DFT results

gas-phase reaction AlCl(OH)2 → AlCl(OH) + OH by PBE0-D3(BJ) (remark: not checked against measurements) -> bond dissociation enthalpy (BDE) at 298 K 509.4 kJ/mol, reaction entropy at 298 K and 1 bar 156 J/(mol K)
wurtzite Al0.67Sc0.33N with Mg on 2.08% of the cation sites and O on 2.08% of the anion sites, stress-free, one quasi-random Al31Sc16MgN47O cell, uniform polarization reversal through the layered hexagonal structure by PBEsol (remark: not checked against measurements) -> ferroelectric switching barrier 50.5 meV per formula unit, energy offset of the reversed-polarization state from the starting state, without dopant migration 4.6 meV per formula unit
clean CoSi₂(111) with the surface stacking sequence Si/Co/Si, surface Co atom (bonded to 7 Si, and to Si of the adsorbate; 0.5 Å below the adsorbate-free surface's top heavy atom) beside reacted SiH2I2 (split into SiH2 (on Co and Si) and 2 × I (on Co and Si)), adsorbed at a surface density of 0.91 × 10¹⁴ per cm² by r²SCAN ΔSCF on r²SCAN+rVV10 geometries (remark: its lab check passed, but had no case like this; its calibration, in a metal, may not carry over; other products may be lower) -> Co 2p3/2 core-electron binding energy (CEBE) from EF on a scale anchored to one measured line 778.55 eV
rutile TiO2 with 6 Ge for Ti in 8 formula units, one quasi-random cell, stress-free, space group Imm2, the ideal rutile cell's axes a ≤ b by LDA (remark: the same calculation in r2SCAN+rVV10 missed its lab check; undoped rutile TiO2 comes out much too soft) -> soft-mode frequency (E ∥ a) 45 cm^-1, soft-mode frequency ωs in the b direction 45 cm^-1, soft-mode wavenumber along c 427 cm^-1, a-axis soft-mode contribution normalized to the a-axis ionic dielectric constant 0.71, soft-mode fraction of the ionic dielectric constant along b 0.71, relative weight of the soft mode in the phonon part of the permittivity (E ∥ c) 0.90